First-principles data

At the DFT (r2SCAN) level, the neutral Ge vacancy in Co1 Fe4 Ge2 (R-3m) (supercell size: 28 atoms) (remark: doubtful) shows a net spin magnetic moment per cell of 45.82 μ_B.

At the DFT-PBEsol level, P replacing Se (site 1 of 2) in Ba2 S1 Se3 Si1 (P21/m) (8.33% P-doped) shows a net spin magnetic moment per cell of 1 μ_B and a maximum atom-resolved spin moment of 0.350 μ_B.

According to hybrid DFT (HSE06), a neutral Ce-on-Al antisite in CeIrAlH2 (P63/mmc) (30-atom cell) (remark: doubtful) has a net spin magnetic moment per cell of 7.86 μ_B.

According to r2SCAN+D3(BJ), neutral H in an interstitial position in alpha-SrGeP2O8 (supercell size: 48 atoms) has a net spin magnetic moment per cell of 1 μ_B and a maximum atom-resolved spin moment of 0.247 μ_B.

According to MS0, Ti replacing Ga (site 1 of 2) in Ga2 In1 Sb3 (Cc) (substitution level 1/12) has a net spin magnetic moment per cell of 1 μ_B and a maximum atom-resolved spin moment of 0.935 μ_B.

At the hybrid DFT (HSE06) level, Sb replacing Te (site 1 of 4) in Mo1 Se2 Ta1 Te2 (P3m1) (substitution level 1/12) (remark: doubtful) shows a net spin magnetic moment per cell of 6.053 μ_B and a maximum atom-resolved spin moment of 0.610 μ_B.

According to DFT (r2SCAN), Bi replacing Te (next to 3 Cd and 1 Mg) in Cd2 Mg2 S1 Te3 (P1) (substitution level 1/12) has a net spin magnetic moment per cell of 1 μ_B and a maximum atom-resolved spin moment of 0.282 μ_B.

At the MS-B86bl level, vanadium replacing Si (site 2 of 4) in O2 Si1 (P1) (substitution level 1/16) shows a net spin magnetic moment per cell of 1 μ_B and a maximum atom-resolved spin moment of 0.947 μ_B.

According to DFT (LDA), the neutral Ga vacancy (site 1 of 2) in Ga4 O7 Sr1 (Pmn21) (supercell size: 48 atoms) has a net spin magnetic moment per cell of 1 μ_B and a maximum atom-resolved spin moment of 0.638 μ_B.

According to r2SCAN+D3(BJ), Cl replacing S in C1 N1 Na1 S1 (Pnma) (substitution level 1/8) has a net spin magnetic moment per cell of 1 μ_B and a maximum atom-resolved spin moment of 0.346 μ_B.

According to BEEF-vdW, Ga replacing Ni in Ni1 O5 Se2 (C2/c) (substitution level 1/4) (remark: doubtful: the moment doesn't fit the electron count, so bands are partly filled on this k-mesh) has a net spin magnetic moment per cell of 1.353 μ_B and a maximum atom-resolved spin moment of 1.501 μ_B.

At the DFT (r2SCAN) level, In replacing Ge in double perovskite MgLa2GeO6 (substitution level 1/4) shows a net spin magnetic moment per cell of 1 μ_B and a maximum atom-resolved spin moment of 0.069 μ_B.